Calculated properties

CuScS2 in No. 166 was studied in HSE06, where its magnetic moment equals 0.00 μB per atom. FeNi4(121) surface in No. 87 was studied in r2SCAN, where its work function equals 4.97 eV. As measured, FeNi4 (Fm-3m) has a work function of 5 eV.